Calculated properties

r2SCAN+rVV10, against HSE06's band edges predicts that a missing S atom (VS) in trigonal ordered ZnSe₀.₂S₀.₈ (P3m1, No. 156) has a defect's donor level, below the conduction-band bottom of 1.94 eV, a defect's acceptor level, above the valence-band top of 2.31 eV and a defect's deepest level, from the nearer band edge of 0.84 eV.